r²SCAN predicts that an O atom (bonded to 2 In, 1 Ga and 1 Zn; 3.29 Å from the defect) at interstitial H (charge -1; as H on metal; nearest metals In at 1.8 Å, In at 1.9 Å, Ga at 3.1 Å, Ga at 3.2 Å and Zn at 3.4 Å) in amorphous form of InGaZnO4 (remark: such values missed their lab check; a learned potential made the glass; usually not the lowest form at this charge; includes a lasting rearrangement of the glass) has a quadrupole coupling C_Q of ¹⁷O of 1.99 MHz and a field-gradient asymmetry η of 0.70.